First-principles data

| Compound | Symmetry | Case | Method | Remark | Result |
|---|---|---|---|---|---|
| WS2 | - | recoiling W atom, 2H polytype, bonded to 6 S, 150-atom cell at 0 K, at r2SCAN+rVV10's lattice, kicked along [1 -0.71 -0.29 -0.73], 24° from pointing at a bonded neighbour, on a line that passes 1.0 Å from the S atom 2.2 Å ahead, one trajectory after a recoil of 18.8 eV | r2SCAN molecular dynamics | - | E_pot(t = 93.7 fs) − E_pot(perfect crystal) 12.40 eV; E_pot(t = 143.96 fs) − E_pot(perfect crystal) 15.11 eV; E_pot(t = 209.13 fs) − E_pot(perfect crystal) 14.94 eV; E_pot(t = 313.54 fs) − E_pot(perfect crystal) 13.80 eV; E_pot(t = 471.11 fs) − E_pot(perfect crystal) 12.46 eV; E_pot(t = 704.22 fs) − E_pot(perfect crystal) 12.42 eV |
| MgO | Fm-3m | recoiling O atom, bonded to 6 Mg, 184-atom cell at 0 K, kicked along [0.63 1 -0.58], 40° from pointing at a bonded neighbour, on a line that passes 0.9 Å from the Mg atom 3.5 Å ahead, one trajectory after a recoil of 81 eV | HSE06 on r2SCAN geometries | not checked against measurements | maximum potential energy along the trajectory relative to the perfect crystal 51.82 eV |
| Sb2Te3 | - | recoiling Te atom, tetradymite structure, bonded to 3 Sb, 140-atom cell at 0 K, at r2SCAN+rVV10's lattice, kicked along [0.93 -1 0.07 -0.01], 36° from pointing at a bonded neighbour, on a line that passes 1.8 Å from the Sb atom 2.4 Å ahead, one trajectory after a recoil of 8.29 eV | HSE06 on r2SCAN geometries | not checked against measurements | maximum potential energy along the trajectory relative to the perfect crystal 6.06 eV |
| BN | - | primary B recoil, h-BN structure, bonded to 3 N, 192-atom cell, 0 K, r2SCAN+rVV10 lattice parameters, PKA direction [-0.46 -0.54 1 -0.4] in four-index notation, 46° off-bond, 1.0 Å impact parameter on the N atom 1.0 Å ahead, individual trajectory, recoil energy 24.8 eV | PBEsol on r2SCAN geometries | not checked against measurements | maximum potential energy along the trajectory relative to the perfect crystal 19.72 eV |
| WSe2 | - | primary W recoil, 2H, PKA with 6 Se neighbours, 150 atoms, T = 0 K, r2SCAN+rVV10 lattice, direction [-1 0.5 0.5 0.29], 24° from the closest bond vector, passing 1.0 Å from the Se atom 2.3 Å ahead, one run with E_PKA = 35.7 eV | PBEsol on r2SCAN geometries | not checked against measurements | maximum potential energy along the trajectory relative to the perfect crystal 25.44 eV |
| InP | No. 216 | primary In recoil, primary knock-on atom with 4 bonds to P, initial kinetic energy 15.7 eV, directed along [0.27 -0.77 1], 48° from head-on with a bonded neighbor, aimed 1.0 Å wide of the In atom 4.0 Å ahead, one 144-atom simulation at 0 K | r2SCAN molecular dynamics | - | E_pot(t = 73.48 fs) − E_pot(perfect crystal) 8.34 eV; E_pot(t = 113.64 fs) − E_pot(perfect crystal) 9.74 eV; E_pot(t = 169.66 fs) − E_pot(perfect crystal) 11.45 eV; E_pot(t = 247.92 fs) − E_pot(perfect crystal) 11.35 eV; E_pot(t = 373.36 fs) − E_pot(perfect crystal) 9.39 eV; E_pot(t = 561.2 fs) − E_pot(perfect crystal) 9.87 eV |
| InGaZnO4 | - | recoiling O atom, layered, Ga/Zn-ordered structure, axes b < a < c, bonded to 2 Ga and 2 Zn, 182-atom cell at 0 K, kicked along [0.08 1 0.03], 40° from pointing at a bonded neighbour, on a line that passes 0.6 Å from the O atom 3.2 Å ahead, one trajectory after a recoil of 17.2 eV | HSE06 on r2SCAN geometries | not checked against measurements; may be off, as a trajectory didn't conserve energy well; may depend on the k-points and the cell's size | maximum potential energy along the trajectory relative to the perfect crystal 13.60 eV |
| MoS2 | - | primary S recoil, 2H, 3-fold Mo-coordinated PKA, 150 atoms, T = 0 K, r2SCAN+rVV10 lattice constants, PKA direction [0.7 0.3 -1 0.48] at 31° to a bond, impact parameter 0.8 Å on the S atom 4.4 Å ahead, one run, E_PKA = 51.4 eV | r2SCAN molecular dynamics | - | E_pot(t = 442.21 fs) − E_pot(perfect crystal) 26.15 eV; E_pot(t = 665.53 fs) − E_pot(perfect crystal) 23.29 eV; E_pot(t = 992.02 fs) − E_pot(perfect crystal) 18.30 eV |
| GaSb | No. 216 | primary Sb recoil, E_PKA = 13.1 eV, one run, T = 0 K, 144 atoms, CN = 4 (Ga), initial velocity along [1 0.08 0.09], 55° off the PKA→bonded neighbor vector, impact parameter b = 1.6 Å to Ga 4.8 Å ahead | HSE06 on r2SCAN geometries | not checked against measurements | maximum potential energy along the trajectory relative to the perfect crystal 11.38 eV |
| SiO2 | - | primary O recoil, 180-atom α-quartz-type supercell at 0 K, 35.7 eV transferred to a primary knock-on atom with 2 bonded Si neighbors, impulse tilted approx. 3° from [10-10] and 28° from the direction toward one of them, Si atom at forward distance 1.4 Å and perpendicular distance 0.8 Å, individual trajectory | RPBE on r2SCAN geometries | not checked against measurements | maximum potential energy along the trajectory relative to the perfect crystal 23.40 eV |
| InGaAs2 | - | primary Ga recoil, CuAu-ordered zinc blende, PKA bonded to 4 As, 144-atom supercell, 0 K, recoil ≈3° off [100], 51° from the nearest bond direction, impact parameter 1.9 Å to the As atom 4.5 Å ahead, single trajectory at E_PKA = 17.2 eV | RPBE on r2SCAN geometries | not checked against measurements | maximum potential energy along the trajectory relative to the perfect crystal 13.01 eV |
| HfO2 | - | primary Hf recoil, baddeleyite-type P2_1/c (a < b < c, β = 99°), 7-fold coordinated by O, 192 atoms, T = 0 K, PKA direction ~3° from a bond line, aimed toward the bonded atom, 3° from the direction toward a bonded neighbour, 112° from c, passing 0.2 Å from the O atom 2.0 Å ahead, one run at E_PKA = 51.4 eV | r2SCAN molecular dynamics | - | E_pot(t = 92.81 fs) − E_pot(perfect crystal) 32.61 eV; E_pot(t = 139.21 fs) − E_pot(perfect crystal) 32.42 eV; E_pot(t = 206.61 fs) − E_pot(perfect crystal) 33.28 eV; E_pot(t = 311.6 fs) − E_pot(perfect crystal) 26.67 eV; E_pot(t = 465.35 fs) − E_pot(perfect crystal) 23.43 eV; E_pot(t = 694.09 fs) − E_pot(perfect crystal) 19.97 eV |
| Si2N2O | - | recoiling Si atom, sinoite structure, axes c < b < a, bonded to 3 N and 1 O, 200-atom cell at 0 K, kicked about 3° off the line of one of its bonds, away from that neighbour, 68° from pointing at a bonded neighbour, 81° from the c axis, on a line that passes 1.6 Å from the N atom 0.7 Å ahead, one trajectory after a recoil of 42.8 eV | r2SCAN molecular dynamics | - | E_pot(t = 36.58 fs) − E_pot(perfect crystal) 29.86 eV; E_pot(t = 55.71 fs) − E_pot(perfect crystal) 32.06 eV; E_pot(t = 83.59 fs) − E_pot(perfect crystal) 33.64 eV; E_pot(t = 123.72 fs) − E_pot(perfect crystal) 29.74 eV; E_pot(t = 184.6 fs) − E_pot(perfect crystal) 28.97 eV; E_pot(t = 275.27 fs) − E_pot(perfect crystal) 27.35 eV |